- Si, O_{i} migration, net charge 0: RPA+ on HSE06's orbitals (remark: At the highest saddle the closed shell isn't the lowest electronic state; In earlier runs, with structures that HSE06 relaxed itself, its barrier was 2.77 eV, so r2SCAN's may not suit this or the later methods; The program warned of gap_may_close) migration barrier (in all three dimensions) 2.73 eV
- orthorhombic YF3, Zn_{i} migration, doubly positive: hybrid DFT (HSE06) migration barrier (along [0 1 0]) 1.43 eV